Calculated properties

With r2SCAN, we obtain for S at the Σ17 (530)[001] symmetric tilt boundary in bcc Mo (one solute atom per 0.87 nm²) (remark: not checked against measurements) a surface segregation energy from a substitutional site in bulk Mo, solute at its most stable site on either fracture surface (negative if bound) of -4.84 eV.